{"formula": "monoclinic ZrO₂", "case": "substitutional Pd impurity at the Zr site, charge -3, spin 1/2, about C1 symmetry, nucleus: Zr with 7 O at 1.96 to 2.31 Å, 3.69 Å from the atom with the most spin", "xc": "PBEsol on HSE06 geometries", "remark": "not checked against measurements", "quadrupole coupling eQVzz/h of ⁹¹Zr [MHz]": 25.0}
{"formula": "ordered Hf₀.₅Zr₀.₅O₂", "sg": "Pc", "case": "substitutional W impurity at the Hf site complexed with an O monovacancy, polar orthorhombic phase, Hf and Zr in alternate (001) planes, charge 0, spin 1, on the O site with 2 Hf and 2 Zr at a mean 2.19 Å, about C1 symmetry, nucleus: Zr with 6 O at 2.07 to 2.21 Å, 3.33 Å from the atom with the most spin", "xc": "PBEsol on HSE06 geometries", "remark": "not checked against measurements", "quadrupole coupling eQVzz/h of ⁹¹Zr [MHz]": -44.3}